Computed values

According to DFT-r2SCAN, Fe3AlSi2 (P4/mmm, no. 123) has an E_surf for the lowest-energy termination of the most easily formed face of 2.16 J/m2 and a work function Φ for the most stable facet and termination of 4.28 eV. At the RPBE level, the (001) surface plane of stannite copper zinc germanium selenide (I-42m, no. 121) shows an E_ads(H) from RPBE of 0.73 eV, an E_ads(S) from RPBE of 0.99 eV and a RPBE adsorption energy difference E_ads(H) − E_ads(S) of -0.25 eV. According to DFT-r2SCAN, Sc8OsCu2 (C2/m, no. 12) has a magnetic moment per atom of 0.00 μB per atom. According to DFT-r2SCAN, Ag2Ga2TeS3 (C2, no. 5) has a magnetic moment per atom of 0.00 μB per atom. According to DFT-r2SCAN, Zr3CoGa3 (Cmcm, no. 63) has a theoretical bandgap of 0.00 eV. At the DFT-r2SCAN level, Zr2V2C3 (C2/m) shows an elastic shear modulus of 135 GPa and a Young's modulus of 333 GPa. According to DFT-r2SCAN, Pd4Pt4Cd (I4/mmm, no. 139) has a bulk modulus of 206 GPa. According to DFT-r2SCAN, Nb3AsSe3 (P63/m, no. 176) has an elastic shear modulus of 49 GPa and a Young's modulus of 124 GPa. At the r2SCAN+rVV10 level, the (10-11) surface plane of hexagonal LiBeSb shows a specific surface energy of 0.85 J/m2. At the r2SCANh level, TlBi3Si6O18 (P3) (no spin) shows a theoretical Eg^dir of 2.99 eV and a D_calc of 5.64 g/cm^3. At the DFT-r2SCAN level, CaGa2O4 (P21/c) shows a bulk modulus of 84 GPa. At the r2SCAN+rVV10 level, the (10-2) surface plane of SbS (P21/c, no. 14) shows a specific surface energy of 0.20 J/m2. According to a constant relaxation time in r2SCAN with spin-orbit coupling, Ag2SnSe3 (Cc) (temperature: 300, doping: 19) has a CRTA Seebeck coefficient α at 300 K for 10¹⁹ cm⁻³ electron doping of -115 uV/K and a thermopower at 300 K for 10¹⁹ cm⁻³ hole doping within the constant scattering time approximation of 436 uV/K. According to r2SCAN+rVV10, the (112) surface of Sc3Te (Cmcm) has a vacuum work function of 3.34 eV. At the DFT-r2SCAN level, La2In (P63/mmc, no. 194) (spin-paired calculation) shows a D_calc of 6.62 g/cm^3, an E_coh of 3.90 eV/atom and a DOS(EF) of 1.299 per eV per atom. At the DFT-r2SCAN level, YbZn2 (Imma, no. 74) shows an elastic shear modulus of 30 GPa and a Young's modulus of 76 GPa. According to r2SCANh, Cu16Cd8Si8TeSe24S7 (Cm, no. 8) has a heat of formation of -0.55 eV/atom. At the DFT-HSE06 level, PrTi6As7O24 (P1, no. 1) (remark: without spin-orbit coupling) shows an n-type Fermi surface complexity factor Nv*K* from HSE06 of 0.9, a minimum eigenvalue of the electron effective mass tensor at the HSE06 level of 1.79 m₀, a HSE06 minimum direct CB1–CB2 splitting near the CBM of 0.17 eV, an assured electron complexity factor (HSE06) of 0.9, an assured electron density-of-states effective mass (HSE06) of 3.09 m₀ and a minimum direct CB1–CB2 splitting near the CBM (HSE06, up to 5 eV) of 0.17 eV. At the DFT-r2SCAN level, Zn8PdSc15O32 (C2/m, no. 12) shows a D_calc of 4.55 g/cm^3, a signed distance to the hull of all other phases (positive above) of 46 meV atom⁻¹ and an E_coh of 6.02 eV/atom. At the DFT-r2SCAN level, Sc5Si4 (P41212, no. 92) shows a volume of 18.9 A^3/atom. According to r2SCAN0, calcium peroxide (CaO2) (C2/c, no. 15) has a volume of 12.3 A^3/atom. At the DFT-r2SCAN level, the (100) surface plane of PX-phase lead titanate shows a specific surface energy of 0.53 J/m2. At the DFT-r2SCAN level, the (010) surface plane of Nb6Si5 (Ibam, no. 72) shows a vacuum work function of 4.39 eV. According to DFT-r2SCAN, Mg2ZnBN3 (P63/mmc, no. 194) has a volume of 12.1 A^3/atom. According to DFT-HSE06, PbZrO3 (Pbam) has a static εr of 113.7. When it is measured, the static permittivity is 80 (ceramic, 298 K, small alternating voltage). According to rev-vdW-DF2, NaHf3Te6 (P-3m1, no. 164) has a volume of 28.9 A^3/atom. According to r2SCAN+rVV10, Pr12Ni6Cd (Im-3) has a heat of formation of -0.20 eV/atom. According to r2SCAN+rVV10, CsAlO2 (Fd-3m) has an energy separation to the next conduction band at the CBM of 1.16 eV, a minimum splitting between the top two valence bands near the VBM of 0.00 eV, a hole effective mass in the lightest direction of 1.95 m₀, a hole effective mass in the heaviest direction of 1.95 m₀, a splitting between the spin-up and spin-down valence band maxima of 0.00 eV and a VB1–VB2 splitting at the VBM of 0.79 eV. At the DFT-r2SCAN level, the (101) surface of BaAg (Pnma) shows a vacuum work function of 2.19 eV. According to r2SCAN+U, Li9V5Si2O16 (P-1) has a heat of formation of -2.56 eV/atom. According to r2SCAN+U, InCrO4 (Cmmm) has a volume of 11.1 A^3/atom. According to r2SCANh, BiSc15W16N48 (R3, no. 146) has a theoretical bandgap of 1.70 eV.